First-principles data

Task: estimate the HSE06 result for a C vacancy with added H near the interface of nitrided SiO2 on the polar faces of 4H-SiC (3.8 Å into the 4H-SiC from interface 1, the Si face, (0001), of 4H-SiC against nitrided SiO2) (remark: one site in one model).
Answer: net magnetic moment (spin only) in charge state 0 1 μ_B, minimum bond length at the H atom (H–Si bond), charge state 0 1.473 Å, IAO charge on the hydrogen atom (q = 0) -0.14 e and maximum on-site spin moment from Hirshfeld partitioning, on Si, charge state 0 0.33 μ_B